## hydroxylated wurtzite ZnO(0001), with 5.6 bridging OH per nm², surface O atom (bonded to H and 2 Zn; accepting an H bond from O; 0.3 Å above the adsorbate-free surface's top heavy atom) beside reacted HBr (split into Br (on Zn) and H (on O)), coverage 0.92 per nm²
r²SCAN ΔSCF on r²SCAN+rVV10 geometries results
remark: its lab check passed, but had no case like this; the slab has an unscreened polarization field; other products may be lower
final-state component of the O 1s CLS (referenced to the substrate line): 1.14 eV